{"compound": "gaseous BCl2(NEtMe)⁻", "system": "doublet, anion of: dichloro(ethylmethylamino)borane", "method": "ωB97X-D3(BJ)", "remark": "the ion is at best metastable", "zero-point energy [eV]": 3.167}
{"compound": "a-SiO2 slab with 4.1 surface OH per nm²", "system": "tricarbonyl(cycloheptatriene)molybdenum adsorbed, surface cell area 1.45 nm²", "method": "HSE06-D3(BJ)//r2SCAN+rVV10", "remark": "not checked against measurements; one patch of a glass that a learned potential made; the slab has a lower form", "molecular adsorption energy (negative if bound) [eV]": -1.27}